Simulation summary

Within transition-state theory on ωB97M-V//r2SCAN+rVV10 with a CCSD(T) cluster correction, the reaction O-H* + O-GeI3* → (O)2GeI2* + HI (later ligand exchange; following O-H* + GeI4 → O-GeI3* + HI; the grafted Ge is bonded to one O of the surface) on amorphous SiO2 with a surface OH concentration of 4.1 per nm² (cell cross-section 1.45 nm² parallel to the surface) (remark: r2SCAN+rVV10 missed its lab check on barriers; one patch of a glass that a learned potential made) is found to have a log10 of k in 1/s for the activated step at a temperature of 100 °C of -8.8, a log10 of k in 1/s for the activated step at a temperature of 200 °C of -4.4, a log10 of k in 1/s for the activated step at a temperature of 300 °C of -1.6 and a log10 of k in 1/s for the activated step at a temperature of 400 °C of 0.4. The reaction O-H* + SiH3(NiPr2) → O-SiH3* + HNiPr2 (first ligand exchange) on hydroxylated MgO(111), with 13.1 bridging OH per nm² (calculated in a cell of 0.91 square nanometers) was studied in transition-state theory on r2SCAN+rVV10 (remark: this method missed its lab check on barriers; a higher saddle may lie on the way; a lower path may exist), where its base-10 logarithm of the forward reaction rate constant (s⁻¹) from the adsorbed complex at 100 °C equals 1.3, its base-10 logarithm of the forward reaction rate constant (s⁻¹) from the adsorbed complex at 200 °C equals 3.4, its base-10 logarithm of the forward reaction rate constant (s⁻¹) from the adsorbed complex at 300 °C equals 4.8 and its base-10 logarithm of the forward reaction rate constant (s⁻¹) from the adsorbed complex at 400 °C equals 5.7. Within transition-state theory on rev-vdW-DF2//r2SCAN+rVV10, the reaction N-Zr(NEtMe)3* + NH3 → N-Zr(NH2)(NEtMe)2* + HNEtMe (co-reactant's ligand exchange; following N-H* + Zr(NEtMe)4 → N-Zr(NEtMe)3* + HNEtMe; the grafted Zr is bonded to one NH and one NH2 of the surface) on beta-Si3N4 (0001) surface, 6.0 NH2/nm² + 6.0 NH/nm² (cell cross-section 1.50 nm² parallel to the surface) (remark: r2SCAN+rVV10 missed its lab check on barriers) is found to have a log10 of the surface reaction rate constant in s⁻¹, starting from the adsorbed state, at 300 °C of 6.4 and a log10 of the surface reaction rate constant in s⁻¹, starting from the adsorbed state, at 400 °C of 7.4. Within transition-state theory on ωB97M-V//r2SCAN+rVV10, the ligand transfer F* + GaCl3 → Cl* + GaFCl2, which hands Cl to a top In atom (originally bonded to 3 O and 3 F) on fluorinated In2O3(111) surface of the bixbyite phase at a F coverage of 3.4 nm⁻² (simulation cell with a 1.78 nm² cross-section parallel to the surface) (remark: r2SCAN+rVV10 missed its lab check on barriers; a higher saddle may lie on the way; the products lie above the transition state; the reagent may bind far more strongly at the surface's O) is found to have a log10 of the surface reaction rate constant in s⁻¹ at 150 °C, from the adsorbed state of -3.3, a log10 of the surface reaction rate constant in s⁻¹ at 250 °C, from the adsorbed state of -0.4 and a log10 of the surface reaction rate constant in s⁻¹ at 350 °C, from the adsorbed state of 1.6. Within transition-state theory on HSE06-D3(BJ)//r2SCAN+rVV10, the etch step (*Ge)2(*GeH)Ge(OH) + HF(g) + HF(g) → (*Ge)(*GeH)GeF(OH) + *GeH + HF(g) (HF breaking the Ge-Ge back bond, with a second HF as the proton's relay) on Ge(100)-(2×1), with one OH and one H on each dimer, and every OH on the same side of the row (at the Ge that starts bonded to O at 1.80, Ge at 2.44, Ge at 2.45 and Ge at 2.52 Å, whose 2.44 Å bond breaks, 1.28 nm² cell) (remark: r2SCAN+rVV10 missed its lab check on barriers; the relay never takes the proton) is found to have a log10 k (k in s⁻¹, reaction from the adsorbed state, 25 °C) of -20.1, a log10 k (k in s⁻¹, reaction from the adsorbed state, 250 °C) of -5.6 and a log10 k (k in s⁻¹, reaction from the adsorbed state, 600 °C) of 2.3. The reaction O-H* + AlMe3 → O-AlMe2* + CH4 (first ligand exchange) on amorphous Al2O3 with a surface OH concentration of 7.2 per nm² (cell cross-section 1.11 nm² parallel to the surface) was studied in transition-state theory on RPBE//r2SCAN+rVV10 (remark: r2SCAN+rVV10 missed its lab check on barriers; one patch of a glass that a learned potential made), where its log10 of the surface reaction rate constant in s⁻¹, starting from the adsorbed state, at 100 °C equals 8.7, its log10 of the surface reaction rate constant in s⁻¹, starting from the adsorbed state, at 200 °C equals 9.6, its log10 of the surface reaction rate constant in s⁻¹, starting from the adsorbed state, at 300 °C equals 10.1 and its log10 of the surface reaction rate constant in s⁻¹, starting from the adsorbed state, at 400 °C equals 10.5. The etch step HBr(g) → Br (on 1 Zr) + H (on 1 O) (HBr splitting its H-Br bond, starting over Zr and O) on hydroxylated monoclinic ZrO2(-111), with 2.3 terminal OH, 2.3 bridging OH and 2.3 H2O per nm² (1.33 nm² cell) was studied in transition-state theory on rev-vdW-DF2//r2SCAN+rVV10 (remark: not checked against measurements), where its log10 k (k in s⁻¹, reaction from the adsorbed state, 25 °C) equals 11.4, its log10 k (k in s⁻¹, reaction from the adsorbed state, 250 °C) equals 12.0 and its log10 k (k in s⁻¹, reaction from the adsorbed state, 600 °C) equals 12.3. Within transition-state theory on HSE06-D3(BJ)//r2SCAN+rVV10, the reaction Si-H* + BCl3 → Si-Cl* + BHCl2 (ligand's swap with surface hydrogen) on Si(100)-(2×1), with one H on each dimer atom (1.18 nm² cell) (remark: not checked against measurements) is found to have a base-10 logarithm of the forward reaction rate constant (s⁻¹) from the adsorbed complex at 300 °C of 6.4 and a base-10 logarithm of the forward reaction rate constant (s⁻¹) from the adsorbed complex at 400 °C of 7.2. The reaction Ga(C2H5)3(g) + H* → Ga(C2H5)2* + C2H6(g) (exchange with a surface group; the molecule's C atom bonds to the surface group's H atom, and the rest of the molecule stays on the surface) at a surface Al atom on H-terminated AlN(0001) (θ(H) = 3/4, in-plane cell area 1.00 nm²) was studied in transition-state theory on RPBE//r2SCAN+rVV10 (remark: not checked against measurements; a higher saddle may lie on the way; a lower path may exist; the saddle covers only a later part of the step), where its log10(k/s⁻¹) from an intermediate at 1100 °C equals 6.3, its log10(k/s⁻¹) from an intermediate at 1350 °C equals 7.5 and its log10(k/s⁻¹) from an intermediate at 1600 °C equals 8.3. The etch step (*Si)GeCl3 + Cl(g) → *Si• + GeCl4(g) (Cl• breaking the last Ge-Si back bond, from the Ge side; once the site has reacted with 2 Cl2) on Cl-terminated Si0.5Ge0.5(100)-(2×1) surface with one Cl per dimer atom (initial bond lengths at one Ge site: Ge–Cl 2.17, 2.18, 2.19 Å, Ge–Si 2.53 Å, cell area 1.22 nm²) was studied in transition-state theory on HSE06-D3(BJ)//r2SCAN+rVV10 with a ωB97M-V cluster correction (remark: r2SCAN+rVV10 missed its lab check on barriers; a lower path may exist; includes the strain of a crowded layer; one random arrangement of the alloy; semilocal DFT tends to lower or remove radicals' barriers), where its log10 of the surface reaction rate constant in s⁻¹ at 25 °C, from the adsorbed state equals 3.0 and its log10 of the surface reaction rate constant in s⁻¹ at 250 °C, from the adsorbed state equals 7.0.